Calculations on hydrogen substituting for oxygen (H_O) in a-InGaZnO₄ at a low density of 5.24 g/cm³ with HISS (remark: a learned potential made the glass; not checked against measurements) yield an inter-site standard deviation of the lowest single-step barrier, metal-bound H to hydroxyl, charge +1 of 0.32 eV and a standard deviation of the minimum single-jump activation energy across sites (H hopping among metals, charge +1) of 0.80 eV.